Relaxed structures from a DFT study of Ge on Cd's site in CdTe (F-43m)

They can include metastable forms and reference structures, such as a clean host or a free molecule. Learned potentials proposed many of the starting structures, and made any amorphous part.

A periodic cell (Cd107GeTe108), relaxed in HSE06:
216
Lattice="0 0 19.6721 0 19.6724 0 -19.6724 0 0" pbc="T T T"
Cd -13.114 0 -0.001
Cd -6.56 0 0
Cd -16.373 3.3 -0.001
Cd -9.837 3.28 -0.001
Cd -3.291 3.292 0.003
Cd -13.107 6.566 -0.001
Cd -6.563 6.563 0.001
Cd 0 6.56 0
Cd -16.393 9.837 -0.001
Cd -9.836 9.836 0
Cd -3.28 9.837 0
Cd -13.108 13.108 0
Cd -6.566 13.107 -0.001
Cd 0 13.114 -0.001
Cd -9.837 16.393 -0.001
Cd -3.3 16.373 -0.001
Ge -19.666 19.665 0.008
Te -11.475 1.64 1.639
Te -4.92 1.639 1.64
Te -14.74 4.932 1.644
Te -8.198 4.919 1.64
Te -1.639 4.92 1.64
Te -18.032 8.198 1.64
Te -11.472 8.201 1.642
Te -4.919 8.198 1.64
Te -14.755 11.476 1.64
Te -8.201 11.472 1.642
Te -1.64 11.476 1.639
Te -4.932 14.74 1.645
Te -18.035 14.757 1.637
Te -11.476 14.755 1.64
Te -14.757 18.035 1.637
Te -8.198 18.032 1.64
Te -17.998 1.685 1.674
Te -1.685 17.997 1.675
Cd -16.38 0.005 3.292
Cd -9.837 0.001 3.279
Cd -3.3 0.001 3.299
Cd -13.111 3.281 3.281
Cd -6.559 3.28 3.279
Cd 0 3.3 3.299
Cd -16.392 6.562 3.28
Cd -9.836 6.559 3.28
Cd -3.28 6.559 3.279
Cd -13.116 9.838 3.279
Cd -6.558 9.836 3.28
Cd 0 9.837 3.279
Cd -16.396 13.117 3.276
Cd -9.838 13.115 3.279
Cd -3.281 13.112 3.281
Cd -13.117 16.396 3.276
Cd -6.562 16.392 3.28
Cd -0.005 16.38 3.292
Te -14.743 1.644 4.929
Te -8.198 1.64 4.919
Te -1.639 1.64 4.918
Te -18.027 4.932 4.932
Te -11.473 4.92 4.92
Te -4.918 4.918 4.918
Te -14.752 8.199 4.92
Te -8.197 8.197 4.92
Te -1.64 8.198 4.919
Te -18.032 11.476 4.917
Te -11.476 11.476 4.919
Te -4.92 11.473 4.92
Te -1.644 14.743 4.93
Te -14.755 14.756 4.917
Te -8.199 14.752 4.92
Te -18.035 18.035 4.915
Te -11.476 18.032 4.917
Te -4.932 18.028 4.932
Cd -13.108 0 6.564
Cd -6.566 0.001 6.566
Cd 0 0 6.558
Cd -16.391 3.281 6.56
Cd -9.835 3.281 6.558
Cd -3.279 3.279 6.558
Cd -13.114 6.559 6.558
Cd -6.557 6.557 6.557
Cd -0.001 6.566 6.565
Cd -16.393 9.838 6.557
Cd -9.837 9.837 6.557
Cd -3.28 9.835 6.558
Cd -13.116 13.116 6.556
Cd -6.559 13.114 6.558
Cd 0.001 13.108 6.564
Cd -16.396 16.396 6.555
Cd -9.838 16.393 6.557
Cd -3.281 16.392 6.56
Te -18.033 1.64 8.197
Te -11.472 1.642 8.2
Te -4.919 1.64 8.197
Te -14.752 4.92 8.199
Te -8.196 4.919 8.197
Te -1.64 4.919 8.197
Te -18.03 8.201 8.2
Te -11.475 8.197 8.197
Te -4.919 8.196 8.197
Te -14.753 11.476 8.196
Te -8.197 11.475 8.197
Te -1.642 11.472 8.2
Te -18.032 14.755 8.196
Te -11.476 14.753 8.196
Te -4.92 14.752 8.199
Te -14.754 18.032 8.196
Te -8.201 18.03 8.2
Te -1.64 18.033 8.197
Cd -16.393 0.001 9.835
Cd -9.836 0 9.836
Cd -3.28 0 9.835
Cd -13.114 3.281 9.837
Cd -6.558 3.28 9.836
Cd 0 3.28 9.835
Cd -16.392 6.559 9.836
Cd -9.836 6.558 9.836
Cd -3.28 6.558 9.836
Cd -13.115 9.837 9.835
Cd -6.558 9.836 9.836
Cd 0 9.836 9.836
Cd -16.393 13.116 9.834
Cd -9.837 13.115 9.835
Cd -3.28 13.114 9.837
Cd -13.115 16.393 9.834
Cd -6.558 16.392 9.836
Cd -0.001 16.393 9.835
Te -14.753 1.64 11.474
Te -8.199 1.641 11.473
Te -1.639 1.639 11.475
Te -18.032 4.919 11.474
Te -11.475 4.919 11.476
Te -4.919 4.919 11.475
Te -14.753 8.197 11.475
Te -8.197 8.197 11.475
Te -1.641 8.199 11.474
Te -18.03 11.472 11.471
Te -11.475 11.475 11.475
Te -4.919 11.475 11.476
Te -14.752 14.752 11.473
Te -8.196 14.752 11.475
Te -1.64 14.753 11.474
Te -18.032 18.032 11.474
Te -11.472 18.03 11.471
Te -4.919 18.032 11.474
Cd -13.106 0.001 13.106
Cd -6.563 -0.001 13.109
Cd 0 0 13.112
Cd -16.393 3.28 13.113
Cd -9.836 3.28 13.114
Cd -3.279 3.279 13.113
Cd -13.115 6.557 13.115
Cd -6.558 6.558 13.114
Cd 0.001 6.563 13.109
Cd -16.392 9.836 13.113
Cd -9.836 9.836 13.114
Cd -3.28 9.836 13.115
Cd -13.114 13.114 13.113
Cd -6.557 13.115 13.115
Cd -0.001 13.107 13.106
Cd -16.392 16.392 13.11
Cd -9.836 16.392 13.113
Cd -3.279 16.394 13.113
Te -4.926 1.641 14.746
Te -1.641 4.926 14.746
Te -18.027 14.74 14.74
Te -14.74 18.028 14.74
Te -18.032 1.639 14.752
Te -11.475 1.64 14.753
Te -14.754 4.918 14.754
Te -8.197 4.919 14.753
Te -18.032 8.198 14.753
Te -11.475 8.196 14.753
Te -4.919 8.197 14.753
Te -14.752 11.473 14.752
Te -8.196 11.475 14.753
Te -1.64 11.475 14.753
Te -11.473 14.752 14.752
Te -4.918 14.755 14.754
Te -8.198 18.032 14.753
Te -1.638 18.032 14.752
Cd -16.373 0 16.372
Cd -9.837 0 16.392
Cd -19.669 3.292 16.38
Cd -13.114 3.279 16.393
Cd -6.559 3.279 16.392
Cd -16.393 6.559 16.392
Cd -9.836 6.558 16.392
Cd -3.279 6.559 16.393
Cd -13.114 9.835 16.391
Cd -6.557 9.836 16.392
Cd 0 9.837 16.392
Cd -16.391 13.112 16.391
Cd -9.835 13.114 16.391
Cd -3.279 13.114 16.393
Cd -13.111 16.392 16.391
Cd -6.559 16.393 16.392
Cd 0 16.374 16.372
Cd -3.291 19.669 16.381
Te -14.754 1.639 18.032
Te -8.197 1.639 18.032
Te -1.663 1.664 18.008
Te -18.032 4.92 18.033
Te -11.475 4.919 18.032
Te -4.926 4.926 18.031
Te -14.753 8.198 18.032
Te -8.199 8.199 18.031
Te -1.639 8.197 18.033
Te -18.033 11.476 18.032
Te -11.472 11.472 18.03
Te -4.919 11.475 18.032
Te -14.742 14.743 18.028
Te -8.198 14.753 18.032
Te -1.639 14.754 18.032
Te -17.998 17.999 17.988
Te -11.475 18.033 18.032
Te -4.92 18.032 18.033
Cd -16.38 16.38 19.667

A periodic cell (Cd107GeTe108, charge +1, net moment 1 μB), relaxed in HSE06:
216
Lattice="0 0 19.6721 0 19.6724 0 -19.6724 0 0" pbc="T T T"
Cd -13.112 0 0.001
Cd -6.56 0 -0.001
Cd -16.388 3.279 0
Cd -9.836 3.278 0
Cd -3.284 3.279 0
Cd -13.112 6.558 -0.001
Cd -6.56 6.558 0.001
Cd 0 6.563 0
Cd -16.393 9.839 -0.001
Cd -9.836 9.838 0
Cd -3.279 9.839 0.001
Cd -13.114 13.115 0
Cd -6.559 13.115 0
Cd 0 13.115 0
Cd -16.393 16.392 0.001
Cd -9.836 16.393 0
Cd -3.279 16.391 -0.001
Cd 0 19.667 0
Te -18.03 1.637 1.634
Te -11.479 1.641 1.643
Te -4.919 1.641 1.64
Te -14.752 4.916 1.64
Te -8.193 4.915 1.643
Te -1.642 4.921 1.634
Te -18.034 8.198 1.64
Te -11.475 8.196 1.639
Te -4.917 8.195 1.641
Te -14.755 11.476 1.639
Te -8.196 11.475 1.64
Te -1.637 11.472 1.643
Te -18.035 14.758 1.643
Te -11.476 14.755 1.64
Te -4.917 14.754 1.639
Te -14.755 18.034 1.641
Te -8.197 18.034 1.639
Te -1.638 18.031 1.64
Cd -16.394 0 3.273
Cd -9.837 0 3.276
Cd -13.12 3.277 3.284
Cd -6.552 3.28 3.284
Cd 0 3.279 3.253
Cd -16.384 6.567 3.267
Cd -9.835 6.558 3.276
Cd -3.279 6.557 3.274
Cd -13.112 9.84 3.275
Cd -6.558 9.837 3.278
Cd -0.001 9.831 3.284
Cd -16.393 13.116 3.276
Cd -9.836 13.115 3.277
Cd -3.279 13.114 3.276
Cd -13.114 16.393 3.278
Cd -6.561 16.391 3.276
Cd 0.002 16.399 3.284
Cd -3.288 19.663 3.267
Te -14.769 1.638 4.933
Te -8.196 1.641 4.917
Te -1.637 1.642 4.904
Te -18.035 4.916 4.904
Te -11.476 4.916 4.917
Te -4.902 4.919 4.934
Te -14.754 8.197 4.918
Te -8.195 8.195 4.92
Te -1.64 8.181 4.934
Te -18.034 11.475 4.916
Te -11.475 11.476 4.919
Te -4.916 11.474 4.92
Te -14.755 14.756 4.92
Te -8.197 14.754 4.919
Te -1.638 14.755 4.917
Te -18.032 18.047 4.933
Te -11.477 18.034 4.92
Te -4.918 18.032 4.918
Cd -3.292 3.237 6.544
Cd -16.378 3.32 6.542
Cd -19.631 6.571 6.544
Cd -13.104 6.567 6.548
Cd -16.384 9.848 6.548
Cd -3.288 16.382 6.548
Cd -6.569 19.663 6.548
Cd -0.041 19.657 6.542
Cd -13.11 0 6.558
Cd -9.837 3.279 6.552
Cd -6.563 6.558 6.558
Cd -9.835 9.839 6.557
Cd -3.279 9.841 6.557
Cd -13.112 13.116 6.557
Cd -6.56 13.114 6.557
Cd 0 13.115 6.552
Cd -16.394 16.389 6.558
Cd -9.837 16.391 6.557
Te -11.47 1.637 8.195
Te -4.932 1.642 8.199
Te -18.069 1.675 8.23
Te -14.74 4.915 8.199
Te -8.202 4.921 8.194
Te -1.601 4.88 8.235
Te -18.035 8.211 8.199
Te -11.476 8.198 8.198
Te -4.903 8.181 8.196
Te -14.752 11.475 8.199
Te -8.193 11.472 8.199
Te -1.642 11.481 8.194
Te -18.03 14.749 8.195
Te -11.479 14.758 8.2
Te -4.92 14.755 8.198
Te -14.769 18.048 8.196
Te -8.196 18.031 8.199
Te -1.637 18.019 8.199
Cd -13.09 3.279 9.836
Cd -6.583 3.279 9.836
Ge 0.001 3.278 9.837
Cd -16.379 6.573 9.794
Cd -9.837 6.563 9.836
Cd -13.12 9.831 9.838
Cd -6.552 9.831 9.834
Cd 0 9.862 9.836
Cd -16.388 13.115 9.836
Cd -9.836 13.115 9.836
Cd -3.284 13.115 9.836
Cd -13.12 16.399 9.835
Cd -6.552 16.399 9.838
Cd 0 16.369 9.836
Cd -9.836 19.667 9.836
Cd -3.294 19.658 9.795
Cd -3.293 6.572 9.878
Cd -16.381 19.659 9.876
Te -1.606 1.676 11.44
Te -18.069 4.885 11.439
Te -14.741 1.642 11.473
Te -8.202 1.637 11.478
Te -11.47 4.92 11.478
Te -4.932 4.916 11.473
Te -14.769 8.182 11.477
Te -8.196 8.198 11.474
Te -1.637 8.211 11.473
Te -18.03 11.481 11.478
Te -11.479 11.472 11.473
Te -4.92 11.475 11.474
Te -1.641 14.749 11.478
Te -14.753 14.755 11.474
Te -8.193 14.758 11.473
Te -18.036 18.02 11.473
Te -11.476 18.032 11.474
Te -4.903 18.047 11.477
Cd -6.563 0 13.114
Cd -16.381 3.239 13.128
Cd -9.836 3.279 13.12
Cd -3.294 3.321 13.13
Cd -13.11 6.557 13.114
Cd -6.569 6.567 13.124
Cd -0.042 6.573 13.13
Cd -16.394 9.842 13.114
Cd -9.838 9.839 13.115
Cd -3.288 9.848 13.124
Cd -13.113 13.114 13.115
Cd -6.56 13.116 13.115
Cd 0 13.115 13.12
Cd -16.385 16.383 13.124
Cd -9.835 16.391 13.115
Cd -3.278 16.389 13.114
Cd -19.633 19.66 13.128
Cd -13.104 19.664 13.124
Te -4.903 1.638 14.74
Te -14.769 4.919 14.739
Te -18.031 8.182 14.74
Te -1.64 18.048 14.739
Te -18.036 1.642 14.767
Te -11.476 1.641 14.756
Te -8.196 4.916 14.756
Te -1.637 4.916 14.768
Te -11.477 8.195 14.753
Te -4.919 8.197 14.755
Te -14.755 11.474 14.753
Te -8.197 11.476 14.754
Te -1.638 11.475 14.756
Te -18.034 14.755 14.756
Te -11.475 14.754 14.753
Te -4.916 14.755 14.753
Te -14.754 18.032 14.755
Te -8.195 18.034 14.753
Cd -9.835 0 16.396
Cd -3.278 0 16.399
Cd -13.121 3.28 16.388
Cd -6.552 3.277 16.388
Cd 0 3.279 16.419
Cd -16.394 6.557 16.399
Cd -9.837 6.558 16.396
Cd -3.288 6.567 16.405
Cd -13.114 9.837 16.394
Cd -6.561 9.839 16.396
Cd 0.002 9.831 16.388
Cd -16.393 13.114 16.396
Cd -9.836 13.115 16.394
Cd -3.279 13.116 16.396
Cd -13.112 16.391 16.396
Cd -6.558 16.393 16.394
Cd -0.001 16.399 16.388
Cd -16.385 19.664 16.404
Te -14.753 1.641 18.032
Te -8.193 1.642 18.029
Te -1.641 1.637 18.038
Te -18.03 4.92 18.038
Te -11.479 4.915 18.029
Te -4.92 4.917 18.032
Te -14.755 8.195 18.032
Te -8.197 8.196 18.033
Te -1.638 8.198 18.032
Te -18.035 11.472 18.029
Te -11.476 11.475 18.032
Te -4.917 11.476 18.033
Te -14.755 14.754 18.033
Te -8.196 14.755 18.032
Te -1.637 14.758 18.029
Te -18.034 18.032 18.032
Te -11.475 18.034 18.033
Te -4.916 18.034 18.032

A periodic cell (Cd107GeTe108, charge +2), relaxed in HSE06:
216
Lattice="0 0 19.6721 0 19.6724 0 -19.6724 0 0" pbc="T T T"
Cd -13.063 0 0
Cd -6.61 0 0
Ge 0 0.001 0
Cd -9.836 3.29 0
Cd -13.13 6.543 0.004
Cd 0 6.61 0
Cd -16.383 9.836 0
Cd -9.836 9.837 0
Cd -3.29 9.837 0
Cd -6.543 13.13 0.004
Cd 0.001 13.063 0
Cd -9.836 16.383 0
Cd -3.301 3.302 0.087
Cd -16.372 16.372 0.088
Te -18.147 1.524 1.526
Te -1.524 18.147 1.526
Te -11.464 1.644 1.645
Te -4.949 1.635 1.635
Te -14.791 4.88 1.639
Te -8.195 4.922 1.636
Te -1.635 4.949 1.635
Te -18.028 8.208 1.645
Te -11.484 8.187 1.633
Te -4.921 8.196 1.636
Te -14.75 11.476 1.636
Te -8.187 11.485 1.633
Te -1.644 11.464 1.645
Te -18.036 14.723 1.636
Te -11.476 14.75 1.636
Te -4.88 14.791 1.639
Te -14.722 18.037 1.636
Te -8.207 18.028 1.645
Cd -9.836 0 3.29
Cd -3.301 0.089 3.301
Cd -13.107 3.277 3.277
Cd -6.582 3.299 3.298
Cd -0.089 3.301 3.301
Cd -16.395 6.565 3.277
Cd -9.839 6.563 3.279
Cd -3.298 6.582 3.298
Cd -13.109 9.833 3.279
Cd -6.563 9.84 3.279
Cd 0 9.836 3.29
Cd -16.373 13.09 3.299
Cd -9.833 13.11 3.279
Cd -3.276 13.108 3.277
Cd -19.584 16.372 3.3
Cd -13.09 16.374 3.299
Cd -6.564 16.396 3.277
Cd -16.372 19.584 3.301
Te -14.791 1.638 4.881
Te -8.195 1.636 4.922
Te -1.634 1.635 4.949
Te -18.034 4.88 4.881
Te -11.48 4.914 4.914
Te -4.919 4.92 4.92
Te -14.758 8.192 4.914
Te -8.197 8.198 4.916
Te -1.635 8.195 4.922
Te -18.036 11.476 4.922
Te -11.474 11.474 4.916
Te -4.913 11.48 4.914
Te -14.752 14.752 4.921
Te -8.192 14.758 4.914
Te -1.638 14.792 4.881
Te -18.036 18.037 4.95
Te -11.476 18.036 4.922
Te -4.88 18.034 4.881
Cd -13.13 0.004 6.542
Cd -19.668 6.543 6.542
Cd -0.003 13.13 6.543
Cd -6.543 19.668 6.542
Cd 0.001 0 6.609
Cd -16.396 3.277 6.565
Cd -9.839 3.279 6.562
Cd -3.298 3.299 6.582
Cd -13.114 6.558 6.558
Cd -6.564 6.564 6.564
Cd -16.393 9.833 6.563
Cd -9.836 9.836 6.56
Cd -3.279 9.84 6.562
Cd -13.108 13.108 6.564
Cd -6.558 13.115 6.558
Cd -16.373 16.373 6.582
Cd -9.833 16.393 6.563
Cd -3.277 16.396 6.565
Te -18.027 1.644 8.208
Te -11.485 1.633 8.187
Te -4.921 1.636 8.196
Te -14.758 4.914 8.193
Te -8.198 4.916 8.197
Te -1.635 4.922 8.196
Te -18.039 8.187 8.188
Te -11.477 8.195 8.195
Te -4.916 8.198 8.197
Te -14.756 11.474 8.198
Te -8.195 11.477 8.195
Te -1.632 11.485 8.188
Te -18.036 14.75 8.196
Te -11.474 14.756 8.198
Te -4.913 14.758 8.193
Te -14.75 18.036 8.196
Te -8.187 18.039 8.188
Te -1.644 18.028 8.208
Cd -16.383 0 9.836
Cd -9.836 0 9.836
Cd -3.29 0 9.836
Cd -13.11 3.279 9.833
Cd -6.563 3.279 9.839
Cd 0 3.29 9.836
Cd -16.393 6.563 9.833
Cd -9.836 6.56 9.836
Cd -3.279 6.563 9.839
Cd -13.112 9.836 9.836
Cd -6.56 9.837 9.836
Cd 0.001 9.837 9.836
Cd -16.393 13.11 9.84
Cd -9.836 13.113 9.836
Cd -3.279 13.11 9.833
Cd -13.109 16.393 9.84
Cd -6.563 16.394 9.833
Cd 0 16.383 9.836
Te -14.75 1.636 11.477
Te -8.188 1.633 11.484
Te -1.644 1.645 11.464
Te -18.036 4.922 11.477
Te -11.475 4.916 11.475
Te -4.914 4.915 11.479
Te -14.756 8.198 11.475
Te -8.195 8.196 11.477
Te -1.633 8.188 11.484
Te -18.039 11.485 11.485
Te -11.477 11.477 11.477
Te -4.916 11.475 11.475
Te -14.758 14.758 11.48
Te -8.197 14.756 11.475
Te -1.635 14.751 11.477
Te -18.027 18.028 11.465
Te -11.484 18.039 11.485
Te -4.922 18.037 11.477
Cd -6.543 0.004 13.129
Cd 0 0 13.062
Cd -16.374 3.299 13.09
Cd -9.833 3.279 13.109
Cd -3.277 3.278 13.106
Cd -0.004 6.543 13.129
Cd -13.109 6.564 13.108
Cd -6.558 6.559 13.114
Cd -16.393 9.84 13.109
Cd -9.836 9.837 13.112
Cd -3.279 9.834 13.109
Cd -19.668 13.13 13.13
Cd -13.114 13.115 13.114
Cd -6.564 13.109 13.108
Cd -16.395 16.396 13.108
Cd -9.839 16.394 13.109
Cd -3.299 16.374 13.09
Cd -13.13 19.668 13.13
Te -18.038 1.635 14.723
Te -1.635 18.038 14.723
Te -11.477 1.636 14.751
Te -4.881 1.639 14.791
Te -14.752 4.92 14.753
Te -8.193 4.914 14.758
Te -1.639 4.882 14.791
Te -18.036 8.196 14.751
Te -11.475 8.198 14.756
Te -4.914 8.193 14.758
Te -14.758 11.48 14.759
Te -8.198 11.475 14.756
Te -1.635 11.477 14.751
Te -18.033 14.792 14.792
Te -11.479 14.758 14.759
Te -4.919 14.753 14.753
Te -14.791 18.034 14.792
Te -8.195 18.037 14.751
Cd -9.836 0 16.382
Cd -16.371 0.089 16.371
Cd -19.585 3.302 16.371
Cd -13.091 3.299 16.374
Cd -6.566 3.278 16.395
Cd -16.374 6.582 16.374
Cd -9.833 6.563 16.393
Cd -3.277 6.566 16.395
Cd -13.11 9.84 16.393
Cd -6.563 9.834 16.393
Cd 0 9.837 16.382
Cd -16.395 13.108 16.395
Cd -9.839 13.11 16.393
Cd -3.298 13.091 16.374
Cd -13.107 16.396 16.395
Cd -6.582 16.374 16.373
Cd -0.089 16.371 16.371
Cd -3.302 19.586 16.37
Te -14.723 1.635 18.038
Te -8.208 1.645 18.028
Te -18.038 4.949 18.037
Te -11.477 4.922 18.036
Te -4.881 4.882 18.033
Te -14.75 8.195 18.037
Te -8.188 8.188 18.039
Te -1.644 8.208 18.028
Te -18.027 11.464 18.028
Te -11.485 11.485 18.04
Te -4.922 11.477 18.036
Te -1.634 14.723 18.038
Te -14.791 14.792 18.034
Te -8.195 14.751 18.037
Te -11.464 18.028 18.028
Te -4.949 18.038 18.037
Te -1.526 1.526 18.146
Te -18.147 18.147 18.148
Cd -16.371 3.301 19.583
Cd -3.301 16.371 19.583
Cd -6.543 6.543 19.668
Cd -13.13 13.13 19.669

A periodic cell (Cd107GeTe108, charge +1, net moment 1 μB), relaxed in HSE06:
216
Lattice="0 0 19.6721 0 19.6724 0 -19.6724 0 0" pbc="T T T"
Ge -19.67 0 0.001
Cd -13.09 0 0
Cd -6.583 0 0
Cd -9.837 3.284 0
Cd -3.293 3.293 0.041
Cd -13.12 6.552 0.002
Cd -6.552 6.552 -0.001
Cd 0 6.583 0
Cd -16.389 9.836 0
Cd -9.836 9.836 0.001
Cd -3.284 9.836 0
Cd -13.12 13.12 -0.001
Cd -6.552 13.12 0.001
Cd 0 13.09 0
Cd -16.38 16.38 0.04
Cd -9.837 16.389 0
Te -18.068 1.606 1.605
Te -11.47 1.641 1.642
Te -4.932 1.637 1.637
Te -14.768 4.904 1.641
Te -8.197 4.92 1.638
Te -1.637 4.932 1.637
Te -18.031 8.202 1.642
Te -11.479 8.193 1.637
Te -4.92 8.196 1.638
Te -14.753 11.476 1.638
Te -8.193 11.479 1.637
Te -1.641 11.47 1.642
Te -18.035 14.741 1.637
Te -11.476 14.753 1.638
Te -4.903 14.769 1.641
Te -14.741 18.035 1.637
Te -8.202 18.031 1.642
Te -1.605 18.07 1.602
Cd -9.836 0 3.284
Cd -3.294 0.042 3.294
Cd -13.11 3.279 3.279
Cd -6.569 3.289 3.288
Cd -0.041 3.295 3.295
Cd -16.394 6.563 3.279
Cd -9.837 6.561 3.279
Cd -3.289 6.569 3.288
Cd -13.112 9.835 3.279
Cd -6.56 9.838 3.279
Cd 0 9.836 3.284
Cd -16.385 13.104 3.288
Cd -9.835 13.112 3.279
Cd -3.278 13.11 3.278
Cd -19.632 16.381 3.291
Cd -13.104 16.385 3.288
Cd -6.563 16.394 3.278
Cd -16.38 19.633 3.293
Te -14.769 1.64 4.904
Te -8.196 1.638 4.92
Te -1.637 1.637 4.933
Te -18.031 4.904 4.905
Te -11.476 4.917 4.917
Te -4.919 4.919 4.919
Te -14.755 8.196 4.917
Te -8.197 8.197 4.918
Te -1.638 8.196 4.92
Te -18.034 11.476 4.92
Te -11.475 11.475 4.918
Te -4.916 11.477 4.917
Te -14.753 14.753 4.919
Te -8.195 14.756 4.917
Te -1.64 14.77 4.903
Te -18.035 18.035 4.932
Te -11.476 18.034 4.92
Te -4.903 18.032 4.903
Cd -13.12 0.001 6.552
Cd -6.552 -0.001 6.552
Cd 0 0 6.582
Cd -16.394 3.278 6.563
Cd -9.837 3.279 6.56
Cd -3.288 3.288 6.569
Cd -13.114 6.558 6.558
Cd -6.561 6.561 6.561
Cd 0.001 6.553 6.553
Cd -16.393 9.835 6.56
Cd -9.836 9.836 6.559
Cd -3.279 9.838 6.56
Cd -13.112 13.112 6.56
Cd -6.558 13.115 6.558
Cd -0.001 13.121 6.551
Cd -16.385 16.385 6.568
Cd -9.835 16.393 6.56
Cd -3.278 16.394 6.563
Te -18.031 1.641 8.202
Te -11.479 1.636 8.193
Te -4.92 1.638 8.197
Te -14.755 4.917 8.196
Te -8.197 4.917 8.198
Te -1.638 4.92 8.197
Te -18.035 8.193 8.193
Te -11.476 8.196 8.196
Te -4.917 8.197 8.197
Te -14.755 11.475 8.197
Te -8.196 11.476 8.196
Te -1.636 11.48 8.193
Te -18.034 14.753 8.196
Te -11.475 14.755 8.197
Te -4.916 14.756 8.196
Te -14.753 18.034 8.196
Te -8.193 18.035 8.193
Te -1.641 18.031 8.202
Cd -16.388 0 9.836
Cd -9.836 -0.001 9.836
Cd -3.284 0 9.836
Cd -13.112 3.279 9.835
Cd -6.56 3.279 9.837
Cd 0 3.284 9.836
Cd -16.393 6.561 9.835
Cd -9.836 6.559 9.836
Cd -3.279 6.56 9.837
Cd -13.114 9.836 9.836
Cd -6.559 9.836 9.836
Cd 0 9.837 9.836
Cd -16.393 13.112 9.837
Cd -9.836 13.114 9.836
Cd -3.279 13.112 9.835
Cd -13.112 16.393 9.837
Cd -6.56 16.393 9.835
Cd 0 16.388 9.836
Te -14.753 1.638 11.476
Te -8.193 1.637 11.48
Te -1.642 1.642 11.47
Te -18.034 4.92 11.476
Te -11.475 4.917 11.475
Te -4.917 4.917 11.477
Te -14.755 8.197 11.475
Te -8.196 8.196 11.476
Te -1.637 8.193 11.48
Te -18.035 11.479 11.479
Te -11.476 11.476 11.476
Te -4.917 11.475 11.475
Te -14.755 14.755 11.477
Te -8.197 14.755 11.475
Te -1.638 14.753 11.476
Te -18.03 18.03 11.471
Te -11.479 18.035 11.479
Te -4.92 18.034 11.476
Cd -13.12 -0.001 13.12
Cd -6.552 0.001 13.12
Cd 0 0 13.09
Cd -16.384 3.288 13.103
Cd -9.835 3.279 13.112
Cd -3.279 3.279 13.11
Cd -13.112 6.561 13.112
Cd -6.558 6.558 13.114
Cd -0.001 6.552 13.12
Cd -16.393 9.838 13.112
Cd -9.836 9.836 13.113
Cd -3.279 9.835 13.112
Cd -13.115 13.114 13.114
Cd -6.561 13.112 13.112
Cd 0.001 13.12 13.12
Cd -16.394 16.394 13.109
Cd -9.838 16.393 13.112
Cd -3.289 16.384 13.103
Te -18.035 1.637 14.74
Te -1.637 18.035 14.74
Te -11.476 1.638 14.753
Te -4.903 1.64 14.769
Te -14.753 4.919 14.754
Te -8.196 4.917 14.756
Te -1.64 4.903 14.77
Te -18.034 8.196 14.753
Te -11.475 8.197 14.755
Te -4.917 8.195 14.756
Te -14.755 11.476 14.756
Te -8.197 11.475 14.755
Te -1.638 11.476 14.753
Te -18.031 14.768 14.769
Te -11.477 14.755 14.756
Te -4.919 14.753 14.754
Te -14.769 18.032 14.769
Te -8.197 18.034 14.753
Cd -16.379 0.041 16.379
Cd -9.837 0 16.388
Cd -19.631 3.292 16.38
Cd -13.104 3.288 16.384
Cd -6.563 3.279 16.394
Cd -16.384 6.569 16.384
Cd -9.835 6.56 16.393
Cd -3.279 6.563 16.394
Cd -13.112 9.837 16.393
Cd -6.56 9.835 16.393
Cd 0 9.836 16.388
Cd -16.394 13.11 16.394
Cd -9.838 13.112 16.393
Cd -3.288 13.103 16.384
Cd -13.11 16.394 16.394
Cd -6.57 16.384 16.384
Cd -0.041 16.378 16.378
Cd -3.293 19.631 16.379
Te -14.74 1.637 18.035
Te -8.202 1.642 18.031
Te -18.035 4.932 18.035
Te -11.476 4.92 18.034
Te -4.903 4.903 18.032
Te -14.753 8.196 18.035
Te -8.193 8.193 18.036
Te -1.642 8.202 18.031
Te -18.031 11.47 18.031
Te -11.479 11.479 18.036
Te -4.92 11.476 18.035
Te -1.637 14.74 18.035
Te -14.769 14.769 18.032
Te -8.196 14.753 18.035
Te -11.47 18.031 18.031
Te -4.932 18.035 18.035
Te -1.602 1.601 18.07
Te -18.069 18.068 18.066
Cd -16.379 3.294 19.632
Cd -3.294 16.378 19.63
